Task: estimate the PET-OMAD-S (machine-learned potential) result for trigonal TaVN<sub>2</sub> (P321, trigonal).
Answer: bulk modulus 296 GPa

Q: What does PBE+D3(BJ) give for Sb2SSeTe (R3m)?
A: The bulk modulus is 41 GPa.

Q: What does r2SCAN give for the (0001) surface of Si3As3N (P63/m) (5.7 Å film)?
A: The surface energy is 0.4 J/m².

Task: estimate the PBE result for the neutral Sn vacancy in tetragonal Cu<sub>2</sub>HgSnS<sub>4</sub> (I-42m, tetragonal) (32-atom cell).
Answer: mean outward shift of the defect site's first shell of neighbours -0.149 Å and largest shift of a host atom 0.397 Å

Q: What does LAK give for a (11-20)-oriented rhombohedral RbYS<sub>2</sub> surface (R-3m, rhombohedral) (6.1 Å film) (remark: doubtful: it includes the strain energy of another functional's geometry)?
A: The surface energy is 0.8 J/m².

Q: What does HSE06 give for a 2D slab of monoclinic Hf<sub>2</sub>ZrSe<sub>6</sub> (C2/m, monoclinic) (2 layers)?
A: The ionization energy is 5.9 eV.

Q: What does MACE-MPA-0 (machine-learned potential) give for Ge substituting for P in a sheet of P (1 in 32)?
A: The substitution energy is 0.3 eV.

Task: estimate the vdW-DF-cx result for a (001)-oriented monoclinic HfVO<sub>4</sub> surface (P2<sub>1</sub>, monoclinic) (5.0 Å film).
Answer: largest spin moment on one atom 0.949 μB

Q: What does PBEsol give for CsTiBr3 (P63/mmc)?
A: The magnetic moment is 0.3 μB per atom.

Task: estimate the PBE result for a (100)-oriented tetragonal RhAuPb<sub>4</sub> surface (I422, tetragonal) (7.0 Å film).
Answer: work function 3.4 eV

Task: estimate the PBE result for a 2D slab of VSnSe<sub>2</sub>S<sub>2</sub>.
Answer: work function 5.5 eV

Task: estimate the LDA result for substitutional Bi on the Mo site in a sheet of ordered W<sub>0.5</sub>Mo<sub>0.5</sub>S<sub>2</sub> (25% Bi).
Answer: work function 5.8 eV

Q: What does PBE give for AlN?
A: The calculated widest gap near the Fermi level is 4.003 eV and the calculated gap between filled and empty levels is 4.003 eV.
In the lab, AlN (P63mc) shows a band gap of 6.2 eV (2H, direct).

Q: What does PBEsol give for the neutral N vacancy (next to 4 Ge) in rhombohedral ordered Ge<sub>2.5</sub>Si<sub>0.5</sub>N<sub>4</sub> (R-3m, rhombohedral) (28-atom cell, from the pure elements)?
A: The formation energy is 2.8 eV.

Q: What does PBEsol give for a film, in (110) orientation, of ScS (about 9 Å thick)?
A: The lattice constant a is 3.638 Å, the lattice constant b is 5.145 Å, the mean distance to the nearest neighbour is 2.511 Å and the height between the outermost atoms is 7.477 Å.

Task: estimate the PBE+D4 result for a (010)-oriented orthorhombic In<sub>3</sub>AsSb<sub>2</sub> surface (Imm2, orthorhombic) (20.3 Å film).
Answer: electron affinity 4.4 eV

Q: What does r2SCAN give for a (100)-oriented tetragonal ThRh<sub>2</sub>Si<sub>2</sub> surface (I4/mmm, tetragonal) (6.1 Å film)?
A: The surface energy is 2.0 J/m².

Task: estimate the r2SCAN result for a 2D slab of Bi<sub>2</sub>S<sub>3</sub>.
Answer: ionization energy 6.7 eV

Task: estimate the PBEsol result for the (11-20) surface of L11 PtCu (R-3m) (9.6 Å film).
Answer: work function 4.9 eV

Q: What does PBE give for a (100)-oriented tetragonal ZrCuSiAs surface (P4/nmm, tetragonal) (3.6 Å film)?
A: The density of states within about 0.2 eV of the Fermi level is 0.634 states/eV per atom.

Q: What does LDA give for monoclinic MnFeGaAs (P2<sub>1</sub>, monoclinic)?
A: The magnetic moment is 0.7 μB per atom.

Task: estimate the rSCAN result for orthorhombic AuHg<sub>3</sub>SO (Pmm2, orthorhombic) (remark: doubtful: it includes the strain energy of another functional's geometry).
Answer: formation energy 0.0 eV per atom

Q: What does PBE give for cubic ordered Al<sub>0.75</sub>In<sub>0.25</sub>N (P-43m, cubic)?
A: The shear modulus (Hill average) is 96.61 GPa, the Young's modulus (Hill average) is 244.4 GPa, the highest zone-centre vibration of the computed cell is 663.8 cm⁻¹, the energy of mixing from InN and AlN in the F-43m structure is 58.38 meV/atom, the Poisson's ratio (Hill average) is 0.265 and the Vickers hardness (empirical estimate) is 14.59 GPa.

Task: estimate the rev-vdW-DF2 result for As substituting for Te (site 1 of 3) in Mo2SeTe3 (P3m1) (1 in 12).
Answer: substitution energy 0.7 eV

Task: estimate the PBEsol result for a neutral As-on-Zn antisite (4-fold site) in CaMgZn4As4 (P-1) (30-atom cell).
Answer: mean outward shift of the defect site's first shell of neighbours 0.129 Å and largest shift of a host atom 0.254 Å

Q: What does rigid-ion Morse (force field) give for monoclinic ordered Mg<sub>0.6</sub>Zn<sub>0.4</sub>O (C2/m, monoclinic)?
A: The shear modulus (Hill average) is 105.3 GPa and the Young's modulus (Hill average) is 263.6 GPa.

Task: estimate the PBEsol result for the neutral Ti vacancy (next to 6 N) in trigonal Ti<sub>3</sub>CN<sub>2</sub> (P-3m1, trigonal) (24-atom cell, from the pure elements).
Answer: formation energy 4.5 eV

Task: estimate the r2SCAN+rVV10 result for monoclinic ordered GeSe<sub>0.5</sub>Te<sub>0.5</sub> (P2<sub>1</sub>/m, monoclinic).
Answer: hole mass (harmonic mean over directions) 0.472 m_e

Task: estimate the SevenNet-0 (machine-learned potential) result for a (100)-oriented tetragonal K<sub>2</sub>MgCl<sub>4</sub> surface (I4/mmm, tetragonal) (12.3 Å film).
Answer: surface energy 0.2 J/m²

Task: estimate the PBE result for a film, in (0001) orientation, of MgO (about 11 Å thick, with Zn for the outermost Mg).
Answer: calculated smallest direct gap 2.086 eV

Task: estimate the HSE06@PBE result for tetragonal ZrO<sub>2</sub>.
Answer: calculated band gap 6.1 eV
In experiments on it, the band gap is 5.8 eV (tetragonal).

Q: What does PBEsol give for Sn substituting for Zr (next to 6 N) in HfZr2CN2 (P3m1) (1 in 8)?
A: The density of states within about 0.4 eV of the Fermi level is 0.296 states/eV per atom.